Calculated properties

* Si substituting for Al at the Σ3 (112)[1-10] symmetric tilt grain boundary in CsCl-type RuAl, segregant areal density 1.15 nm^-2: DFT (r2SCAN) (remark: not checked against measurements; the solute's site lies off the boundary plane) segregation energy from the same sort of site in bulk RuAl (negative if bound) (most stable site) 0.09 eV